DFT results

A sheet of trigonal SbTeBr (P3m1, no. 156) (1L nanosheet) was studied in HSE12, where its computed smallest direct gap equals 2.576 eV and its hole mass (harmonic mean over directions) equals 0.726 m_e.

Within HSE06 hybrid DFT, the (100) facet of orthorhombic CsHO (Pnma, no. 62) (slab thickness = 4.4 Å) is found to have a computed smallest direct gap of 3.842 eV.

Within HISS, the (101) surface of MgGa2Te4 (I-42m) (21.4 Å film) is found to have a computed smallest direct gap of 1.890 eV.

Within DFT-LDA, the (11-20) facet of rhombohedral Al3In2P3Sb2 (R3m, no. 160) (slab thickness = 6.2 Å) is found to have a computed smallest direct gap of 0.255 eV.